Calculated properties

crystal	space group	functional	remark	ΔE_mix vs. Fm-3m NaCl and Fm-3m NaI [meV per atom]
Na₄I₃Cl	Pm-3m	PET-OMAD-S (machine-learned potential)	doubtful: the cell and its end members may not have kept one structure	38.69
Na₂ICl	P4/mmm	PET-OMAD-S (machine-learned potential)	doubtful: the cell and its end members may not have kept one structure	58.41
Na₄ICl₃	Pm-3m	DFT-LDA	-	62.55